compound & symmetry & functional & net spin moment [Bohr magnetons per atom] \\
\hline
NaCeTeS & R3m, #160 & r2SCAN+rVV10 & 0.00 \\
Ba6IrSb2 (barium iridium antimonide) & P2_1/c, #14 & r2SCAN+rVV10 & 0.11 \\
FeZn2Al intermetallic & I-4m2, #119 & r2SCAN & 0.00 \\
MnFe3Ga & P21/m & r2SCAN & 2.22 \\
Cs2LiMn(CN)6 & Fm-3m, #225 & r2SCAN & 0.00 \\
La2Co2SiC & Immm & r2SCAN & 0.00 \\
Li2CuCoF6 & P21/c & r2SCAN+U & 0.00 \\
ScAlCr2S6 (scandium aluminum chromium sulfide) & R3, #146 & r2SCAN & 0.60 \\